First-principles data

Calculations on the (10-10) surface of ScNb2B6 in P6/mmm (9.3 Å film) with GGA-PBEsol yield a density of states within about 0.2 eV of the Fermi level of 0.328 states/eV per atom.
Calculations on L21 ThAu$_2$In with GGA-PBEsol (remark: doubtful) yield a density of states within about 0.2 eV of the Fermi level of 0.439 states/eV per atom and a mean Fermi velocity of 8.357 10⁵ m/s.
Calculations on the (11-20) surface of Sc4GaAlN2 in P-6m2 (6.4 Å film) with HISS (remark: doubtful) yield a density of states within about 0.2 eV of the Fermi level of 0.364 states/eV per atom.
With vdW-DF3-opt2, we obtain for Y$_3$Cu$_4$Zn$_2$ (010) in C2/m (4.3 Å thick layer) a density of states within about 0.2 eV of the Fermi level of 0.821 states/eV per atom.
Calculations on RuRh4Pt4 in I4/mmm with r²SCAN yield a density of states within about 0.2 eV of the Fermi level of 1.472 states/eV per atom.
Calculations on a (110) film of Ba2Pt3 (about 7 Å thick) with r²SCAN yield a density of states within about 0.2 eV of the Fermi level of 0.476 states/eV per atom.
Calculations on LaPt$_4$CuGa$_2$ (11$\bar{2}$0) in R$\bar{3}$m (8.5 Å thick layer) with GGA-PBEsol yield a density of states within about 0.2 eV of the Fermi level of 0.549 states/eV per atom.
Calculations on the (010) surface of TaPt5 in C2/m (7.8 Å film) with GGA-PBEsol yield a density of states within about 0.2 eV of the Fermi level of 0.748 states/eV per atom.
With PBEsol+D3(BJ), we obtain for LaAuAgGe$_2$ (100) in I$\bar{4}$m2 (8.7 Å thick layer) a density of states within about 0.2 eV of the Fermi level of 0.507 states/eV per atom.
With LDA, we obtain for IrGa$_2$ in P$\bar{6}$2m a density of states within about 0.2 eV of the Fermi level of 0.342 states/eV per atom.
Calculations on Y$_5$RhAu$_4$ (110) in P4/mmm (9.9 Å thick layer) with GGA-PBEsol (remark: doubtful) yield a density of states within about 0.2 eV of the Fermi level of 0.742 states/eV per atom.
With GGA-PBEsol, we obtain for LaC$_8$ (10$\bar{1}$0) in P6/mmm (8.6 Å thick layer) a density of states within about 0.2 eV of the Fermi level of 0.246 states/eV per atom.
With HSE, we obtain for a thin (101)-oriented layer of Sr$_3$Co$_2$O$_4$Cl$_2$ (about 8 Å thick, with nickel in place of the outermost cobalt) (remark: doubtful: the run may have ended in a false, metastable or unconverged electronic or spin state) a density of states within about 0.2 eV of the Fermi level of 0.073 states/eV per atom, a spin polarisation near the Fermi level of -8.34 % and a largest spin moment on one atom of 2.390 μB.
Calculations on W$_2$B$_3$ (100) in Imm2 (6.1 Å thick layer) with r²SCAN yield a density of states within about 0.2 eV of the Fermi level of 0.266 states/eV per atom.
Calculations on Sc$_4$AgZn (110) in P4/mmm (9.2 Å thick layer) with HSE yield a density of states within about 0.2 eV of the Fermi level of 0.731 states/eV per atom.
Calculations on CrRh$_5$ (010) in Cmmm (22.4 Å thick layer) with GGA-PBEsol yield a density of states within about 0.2 eV of the Fermi level of 1.073 states/eV per atom, a spin polarisation near the Fermi level of 20.58 % and a largest spin moment on one atom of 1.269 μB.
With HSE, we obtain for BaAg$_2$InSe$_4$ (100) in I$\bar{4}$2m (10.8 Å thick layer) a density of states within about 0.2 eV of the Fermi level of 0.389 states/eV per atom.
Calculations on Nb$_4$ZnSi (101) in P4/mcc (7.8 Å thick layer) with GGA-PBEsol yield a density of states within about 0.2 eV of the Fermi level of 0.902 states/eV per atom.
With GGA-PBEsol, we obtain for the (110) surface of MgLaAgIn in F-43m (5.1 Å film) a density of states within about 0.2 eV of the Fermi level of 1.106 states/eV per atom.
Calculations on Ti$_4$TaRu (110) in C2/m (11.6 Å thick layer) with r²SCAN yield a density of states within about 0.2 eV of the Fermi level of 1.141 states/eV per atom.
With LDA, we obtain for Mn2PAs in Pmn21 a density of states within about 0.2 eV of the Fermi level of 0.548 states/eV per atom, a spin polarisation near the Fermi level of -43.11 % and a largest spin moment on one atom of 1.739 μB.
With GGA-PBEsol, we obtain for HfRuSb (110) in F$\bar{4}$3m (13.2 Å thick layer) a density of states within about 0.2 eV of the Fermi level of 0.977 states/eV per atom.
Calculations on Zr$_2$RhAu$_6$ (010) in C2/m (7.7 Å thick layer) with HSE yield a density of states within about 0.2 eV of the Fermi level of 0.484 states/eV per atom.
Calculations on a thin (100)-oriented layer of ordered W$_{0.75}$Mo$_{0.25}$C (~7 Å thick ({11-20} of the parent hexagonal lattice), outermost Mo replaced by V) with HSE (remark: doubtful) yield a density of states within about 0.2 eV of the Fermi level of 0.333 states/eV per atom.
With LDA, we obtain for an isolated sheet of TaMoS$_2$Se$_2$ in P2/m (2 layers thick) a density of states within about 0.2 eV of the Fermi level of 0.554 states/eV per atom.
With GAM, we obtain for Ag$_3$CuAl$_2$ (110) in P4mm (8.6 Å thick layer) a density of states within about 0.2 eV of the Fermi level of 0.319 states/eV per atom.
Calculations on Mn$_5$Co in P$\bar{6}$2m with vdW-DF3-opt2 yield a density of states within about 0.2 eV of the Fermi level of 1.229 states/eV per atom.
Calculations on the (001) surface of NbPt2Pd6 in C2/m (5.9 Å film) with HISS yield a density of states within about 0.2 eV of the Fermi level of 0.544 states/eV per atom.
With LDA, we obtain for a thin (100)-oriented layer of CaAu$_2$Si$_2$ (~11 Å thick) a density of states within about 0.2 eV of the Fermi level of 0.423 states/eV per atom.
With GGA-PBEsol, we obtain for the (110) surface of Ti2TaMo3 in P4mm (6.7 Å film) a density of states within about 0.2 eV of the Fermi level of 1.046 states/eV per atom.
With GGA-PBEsol, we obtain for TaVGe in P4/nmm a density of states within about 0.2 eV of the Fermi level of 0.570 states/eV per atom.
With r²SCAN, we obtain for LaRu$_2$SiAs in I4mm a density of states within about 0.2 eV of the Fermi level of 0.422 states/eV per atom.